First-principles data

[RPBE//r2SCAN+rVV10] initially pristine α-quartz SiO2(0001) siloxane surface in which 1.4 oxygen atoms per nm² have each been exchanged for 2 Cl, reaction O(surface) + Cl2(g) → 2 Cl(surface) + 1/2 O2(g), surface unit cell of 1.44 nm² (remark: not checked against measurements; a rebuilt layer, which a real surface needn't reach): mean reaction energy (from zero up to this coverage) = 0.37 eV
[HSE06 on r2SCAN geometries] amorphous In-Ga-Zn-O (In:Ga:Zn = 1:4:1), Ga atom (neighbours O at 1.86, 1.86, 1.96, 1.97 and 1.99 Å; nearest metal Zn at 2.87 Å; 3.83 Å from the defect) at an O vacancy (charge +2; the missing O was bonded to 2 Ga and 1 Zn; nearest metals Ga at 2.2 Å, Zn at 2.5 Å, Ga at 2.9 Å, Ga at 3.0 Å and Ga at 3.2 Å) (remark: such values missed their lab check; a learned potential made the glass; includes a lasting rearrangement of the glass): quadrupole coupling C_Q of ⁷¹Ga = -14.9 MHz, field-gradient asymmetry η = 0.66
[PBEsol ΔSCF on HSE06 geometries] SiO2/4H-SiC(11-20), Si atom (bonded to 2 O at 1.64 Å, 1 C at 2.01 Å and 1 Si at 2.48 Å; 1.6 Å from the defect's centre; 1.3 Å into the amorphous SiO2 from the interface) at an O vacancy (charge 0; 1.7 Å into the amorphous SiO2 from the interface) in a stack (remark: atoms' shifts narrowly missed their lab check; one small model of the interface; the frozen core made Si's shifts 12% too large in test molecules): core-level Si 2p binding-energy shift (relative to the same atom without the defect) = -0.74 eV, initial-state part of the Si 2p shift (relative to the same atom without the defect) = -0.16 eV, final-state (screening) part of the Si 2p shift (relative to the same atom without the defect) = -0.58 eV
[RPBE//rev-vdW-DF2] the reaction SiH3CH3* → CH3* + SiH3* on Si-terminated IrSi(011) (axes b < a < c) precovered with 4.4 PF3 per nm², 1.57 nm² cell (remark: an adsorbed state may be short-lived): reverse activation barrier from the separately adsorbed products = 2.36 eV
[PBEsol on HSE06 geometries] w-AlN, (C_N–Ga_Al) defect complex, charge +1, spin 1, about C1 symmetry, nucleus: Ga with 3 N at 1.90 to 1.94 Å and 1 C at 2.00 Å, part of the defect, 2.0 Å from the atom with the most spin (remark: the isotropic part lacks core polarization): isotropic ⁶⁹Ga hyperfine coupling a = -61.5 MHz, axial ⁶⁹Ga hyperfine coupling b (A∥ = a + 2b) = 8.59 MHz
[PBEsol ΔSCF on HSE06 geometries] HfO2/SiO2 gate stack on Si0.75Ge0.25(001) biaxially strained to Si, O atom (bonded to 2 Si at 1.64 Å with an angle of 138°; 2.5 Å from the defect's centre; 0.1 Å into the Si0.75Ge0.25 from the Si0.75Ge0.25/SiO2 interface at the channel's lower face) at interstitial H (charge 0; spin moment 1 μB; 1.4 Å into the amorphous SiO2 from the Si0.75Ge0.25/SiO2 interface at the channel's lower face) in a stack (remark: atoms' shifts narrowly missed their lab check; one small model of the interface; the alloy is an ordered stand-in; the mean of any spin-split line; includes this model's interface dipole): core-level O 1s binding-energy shift (relative to the mean line inside the amorphous SiO2 on the channel's upper face without the defect) = -1.16 eV
[dielectric-dependent r2SCAN hybrid on r2SCAN geometries] GaP [F-43m, cubic], In on Ga's site at the P core of the perfect 60° dislocation, Burgers vector 1/2⟨110⟩, line along ⟨110⟩, glide plane (111), core structure: glide set, with a 5/7 ring and a single period, one defect per 15.4 Å of line (remark: the same calculation in r2SCAN missed its lab check in Si): binding energy to the dislocation (positive if they attract, charge 0) = 0.57 eV
[PBEsol on HSE06 geometries] zinc-blende InP, (Se_P–V_In) defect complex, charge -1, spin 1/2, about Cs symmetry, nucleus: P with 4 In at 2.56 to 2.58 Å, 4.06 Å from the atom with the most spin, mean of 2 alike (remark: the isotropic part lacks core polarization; in a test radical the isotropic part was over 25% off the all-electron value): isotropic ³¹P hyperfine coupling a = 29.2 MHz, axial ³¹P hyperfine coupling b (A∥ = a + 2b) = 17.8 MHz